DFT results

At the DFT-r2SCAN level, Sr4Nb3O10 (I4/mmm) shows a total magnetic moment per atom of 0.00 μ_B/atom.

At the DFT-r2SCAN level, As1 Cu1 Ge1 S1 (R3m) (remark: without scattering by electrons) shows a lattice thermal conductivity κa at room temperature from r2SCAN BTE calculations of 15.42 W/m·K, a BTE-calculated b-direction phonon thermal conductivity κph at room temperature in r2SCAN of 15.42 W/m·K, a lattice thermal conductivity along [001] at room temperature obtained by solving the BTE with r2SCAN force constants of 12.99 W/m·K, an isotope-pure κph at room temperature, averaged over directions (BTE, r2SCAN) of 14.85 W/m·K and a phonon thermal conductivity κph in the direction where it is highest, from the Boltzmann equation with r2SCAN at room temperature of 15.42 W/m·K.

According to strained cells' levels (r2SCAN, without spin-orbit coupling), stannite copper zinc germanium sulfide (I-42m) (temperature: 300, bands: hse06, carriers: electrons, doping: 19) has a CBM deformation potential E_def of 6.3 eV.

At the r2SCAN with independent particles and HSE06's gap, at 589 nm level, Be4 Cd1 Te5 (I-4) (gap: HSE06, wavelength: 589, thickness: 500) shows a refractive index at 589 nm (for photon energies below the direct gap) of 2.825 and a refractive-index anisotropy Δn at 589 nm (when below the direct energy gap) of 0.017.

According to DFT-r2SCAN, Ga2 Hf1 Mn6 Sn4 (P6/mmm) has a volume of 17.8 Å³ per atom.

At the r2SCAN+rVV10 level, Mg2 S2 Se1 Zn1 (Cmc2_1) shows a ρ_calc of 3.16 g/cm^3, a ΔE vs. competing phases of 55 meV per atom and a cohesive energy of 3.72 eV per atom.

At the DFT-PBEsol level, SmCo3B2 (P6/mmm) shows a bulk modulus of 222 GPa.

According to r2SCAN+rVV10, a Mg3 Se2 Te1(010) slab (Cmc2_1) has a surface energy σ of 0.53 J/m^2.